Simulation summary

| Compound | Symmetry | Case | Method | Remark | Result |
|---|---|---|---|---|---|
| w-AlN | - | C–vacancy complex (C_N–Vac_Al), charge -1, spin 1/2, about Cs symmetry, nucleus: N with 3 Al at 1.80 to 1.83 Å, 3.44 Å from the atom with the most spin, mean of 2 alike | hybrid DFT (HSE06) | this charge is never the stable one | a_iso(¹⁴N) 4.68 MHz; ¹⁴N anisotropic hyperfine constant b (A∥ = a + 2b) 3.17 MHz; C_Q(¹⁴N) 0.70 MHz; η_Q 0.55; net unpaired spin inside the atomic Voronoi polyhedron 0.064 electrons; l = 0 projected spin population in the atom's PAW sphere 0.003 electrons |
| low-cristobalite SiO2(101) (single-silanol coverage: 4.9 nm⁻²) | - | band of the symmetric Si-O stretch of O bonded to C and Si (mixed with the motion of the slab's own bonds; the lower in wavenumber of 2 such; one mode per cell) at the reacting site after the step O-H* + SiPh(OMe)3 → O-SiPh(OMe)2* + MeOH, 1.6 nm² per periodic cell | r2SCAN+rVV10 | such values missed their lab check in r2SCAN+rVV10; the product may have lower forms; less sure, as it couples to atoms that were held | harmonic vibrational frequency 656 cm-1 |
| ionizing electron–BCl(NH3) collision in the gas phase that yields the BCl cation, a neutral NH3 fragment and 2 free electrons | - | - | PBE0-D3(BJ)//ωB97X-D3(BJ) | not checked against measurements | 0 K thermochemical threshold energy 10.08 eV |
| amorphous Si3N4 with 4.3 NH2 and 4.3 NH per nm² | - | MoCl5 adsorbed on a full inhibitor layer of 2,2,6,6-tetramethyl-3,5-heptanedione (enol) (bound by Hthd + NH2* → C11H19O2* + NH3; 1.7 per nm²), 1.16 nm² cell, gas at 10 Pa | transition-state theory on optB88-vdW//r2SCAN+rVV10 | not checked against measurements; its electronic state is in doubt; one patch of a glass that a learned potential made; the slab has a lower form; with estimated vibrations | log10 of the equilibrium fractional coverage by the intact molecule at 400 °C, ignoring reactions -6.3 |
| cubic Si | #227 | K interstitial at an extrinsic (111) SF, charge state +1 | r2SCAN (VASP) | - | net Bader charge on K at the most stable site in or next to the fault 0.6 e; minimum K–Si separation for the most stable site at or adjacent to the fault 2.695 Å; potassium Bader net charge away from the fault (bulk-like site) 0.5 e; shortest K–Si bond length far from the fault 2.587 Å |
| abstraction reaction SiH2Cl2 + H → SiHCl2 + H2 in the gas phase | - | - | PBE0-D3(BJ)//ωB97X-D3(BJ) | the same calculation in ωB97M-V missed its lab check on activation energies | ΔH‡(298 K) relative to separated reactants on the doublet surface -0.1 kJ/mol |
| Pca2₁ Hf0.5Zr0.5O2 with 6.25% La on cation sites, compensated by vacancies on 1.56% of O sites | - | (111) film, equibiaxial strain +3%, one SQS realization, cell contents Hf15Zr15La2O63 | r2SCAN+rVV10 | - | CN_eff(La) 6.6; average bond distance of La to its bonded neighbors 2.420 Å; CN_eff(Hf) 6.5; average bond distance of Hf to its bonded neighbors 2.141 Å; CN_eff(Zr) 6.2; average bond distance of Zr to its bonded neighbors 2.144 Å |
| cleavage of the Sn-O bond in Sn(OH)3-OSi(OH)3 (a model cluster for Sn silicate) by aqueous HF | - | explicit solvation by 3 further H2O, 1 mol dm⁻³ etchant, mechanism in which the metal first coordinates the new ligand | PBE0-D3(BJ)/SMD//B3LYP-D4 | this method missed its lab check; the change with temperature is unreliable; the metal has fewer neighbors than in many solids, so may react far more easily than its film; the metal may hold too few waters; ωB97M-V's barriers on metals are below measured ones; forms with a further bridge, which can be much lower, were left out | decadic logarithm of the Eyring–Polanyi rate per bond in s⁻¹ at 80 °C with etchant at 1 mol dm⁻³ 6.4 |
| InGaZnO4 (amorphous) | - | O atom (bonded to 3 In and 1 Ga; 3.11 Å from the defect) at interstitial H (charge +1; as a hydroxyl; nearest metals In at 2.4 Å, In at 2.6 Å, Ga at 2.9 Å, In at 3.0 Å and Ga at 3.1 Å) | DFT (r2SCAN) | not checked against measurements; a learned potential made the glass; without the cell's charged background, about 0.2 eV higher per unit of positive charge; with the core hole its sign may differ | initial-state O 1s binding energy relative to the average for oxygen in the defect-free film 0.26 eV; initial-state O 1s core-level binding energy shift relative to the same atom in the defect-free structure 0.01 eV |
| clean (100) surface of MgO | - | C atom (bonded to O and W; one of 5 alike) of intact adsorbed W(CO)6, coverage 0.71 × 10¹⁴ cm⁻² | r2SCAN on r2SCAN+rVV10 geometries | - | Q_Bader of C (ground state) 0.74 e; atoms-in-molecules (AIM) charge on C with the core vacancy present and its charge counted 0.17 e; Bader electron gain ΔN of the adsorbate in response to core ionization (overestimates the transferred charge) 0.16; range (max − min) of C 1s shifts over like atoms in the initial-state approximation 0.36 eV |
| N2H4* decomposition to 2 NH2* on the acetylacetonate-covered Rh(111) surface (1.9 ligands/nm²) | - | 1.57 nm² cell, acac: acetylacetonate | r2SCAN+rVV10//rev-vdW-DF2 | the same calculation in rev-vdW-DF2 missed its lab check on clean surfaces' barriers; any barrier to entering the layer is left out; the slab's lower magnetic state isn't used | E_a,app (from the gas-phase reactant) -1.47 eV |
| transition state in the aqueous cleavage of the Sn-O bond of Sn(OH)2F-OSn(OH)3 (a cluster model of SnO2) by OH⁻ | - | 3 further explicit waters, etchant at 1 mol/L, hydrolysis; at this point: Sn-O breaks | ωB97M-V/SMD//B3LYP-D4 | - | Sn(central)–O(leaving) Wiberg index 0.07; IAO net charge q(Sn) of the central atom 2.00 e; partial charge on the leaving oxygen from intrinsic atomic orbital analysis -0.90 e |
| Ga–S bond scission on electron attachment to gas-phase GaS giving Ga⁻ and neutral S | - | - | B2GP-PLYP-D3(BJ)//ωB97X-D3(BJ) | not checked against measurements; an atom's spin-orbit lowering may be too small | 0 K thermochemical threshold energy 3.39 eV |
| H-covered Si(001)-2×1, with one Sb atom in the nearest like top site that isn't bonded to the site | - | reaction H* + H* → H2(g) (recombinative desorption) at neighbouring atoms of two dimers in one row (Si-H and Si-H), no H on Sb, 2.36 nm² cell | HSE06-D3(BJ)//r2SCAN+rVV10 | r2SCAN+rVV10 missed its lab check on barriers | forward activation energy 2.31 eV; barrier for the back reaction of the adsorbed products 0.06 eV; max(E_j − E_i) over all states i and later states j of the reaction path, including the desorbed state 2.33 eV |
| 6-atom gold cluster on the (110) surface of molybdenum | - | most stable structure located, not reacted with the substrate | RPBE | the same calculation in r2SCAN+rVV10 missed its lab check; a larger cell may hold a lower, longer shape | E_frag (4 + 2 atoms, fragments adsorbed) -0.10 eV |
| an isolated pair of neutral Sr and Rh atoms | - | lowest electronic state found, positive if the Rh end is positive | scalar-relativistic r2SCAN | - | dipole moment at R = 2.2 Å -3.72 D |